Computed values

Within LC-ωPBE-D3(BJ)/SMD//B3LYP-D4, the aqueous cleavage of the Si-N bond of SiF3-NH2 (a cluster model of silicon nitride) by HF2⁻ (3 further explicit waters, etchant at 1 mol/L, an alternative to the lowest path found, associative path) (remark: this method missed its lab check; rough, as a constrained structure stands in for a saddle; ωB97M-V's Si-N barriers are far below those from measured etch rates) is found to have a free energy of activation ΔG_act (25 °C, max. rise from reactants or any prior minimum) of 65.8 kJ/mol.